{"compound": "IrLa2Ge3", "space_group": "P6/mmm, hexagonal", "method": "r2SCAN+SOC", "average DOS within approximately ±0.4 eV of the Fermi level [states/eV per atom]": 0.411}